DFT results

Crystal & Space group & Theory & Result \\
\hline
PuPtGe & Imm2, no. 44 & r2SCAN meta-GGA & Pu-site μ$_{spin}$ magnitude (incl. SOC) 4.61 μB \\
Ti2Ta8Ru & C2/m & r2SCAN meta-GGA & Ti-site μ$_{spin}$ magnitude (incl. SOC) 0.23 μB \\
Hf6FeCo & Amm2 & r2SCAN meta-GGA & Fe-site μ$_{spin}$ magnitude (incl. SOC) 1.58 μB; Co-site μ$_{spin}$ magnitude (incl. SOC) 0.82 μB \\
Hf$_{2}$Zr$_{8}$Ti & C2/m, no. 12 & r2SCAN meta-GGA & Ti-site μ$_{spin}$ magnitude (incl. SOC) 1.41 μB \\
MnPtPaO6 & C2/c & r2SCAN meta-GGA & Mn-site μ$_{spin}$ magnitude (incl. SOC) 3.31 μB \\
Rb$_{6}$MnTe$_{4}$ & P6$_{3}$mc, no. 186 & r²SCAN+rVV10 & Mn-site μ$_{spin}$ magnitude (incl. SOC) 4.42 μB \\
Fe$_{3}$Cr$_{2}$Sn(PO$_{4}$)$_{6}$ & P1, no. 1 & r²SCAN+U & Fe-site μ$_{spin}$ magnitude (incl. SOC) 3.99 μB; total spin moment (SOC included) 5.72 μB per formula unit \\
Ti$_{6}$ZnBi & Pm-3, no. 200 & r2SCAN meta-GGA & Ti-site μ$_{spin}$ magnitude (incl. SOC) 0.51 μB \\
TlVSbI6 & P312 & r²SCAN+U+rVV10 & V-site μ$_{spin}$ magnitude (incl. SOC) 2.68 μB \\
LiPuO$_{4}$ & P2$_{1}$/c, no. 14 & r2SCAN meta-GGA & Pu-site μ$_{spin}$ magnitude (incl. SOC) 0.89 μB \\
Ag$_{3}$PuCl$_{6}$ & R-3, no. 148 & r²SCAN+U & Pu-site μ$_{spin}$ magnitude (incl. SOC) 4.57 μB; total spin moment (SOC included) 4.85 μB per formula unit \\
BiCoRuO$_{6}$ & P312, no. 149 & r²SCAN+U & Ru-site μ$_{spin}$ magnitude (incl. SOC) 1.22 μB; total spin moment (SOC included) 2.07 μB per formula unit \\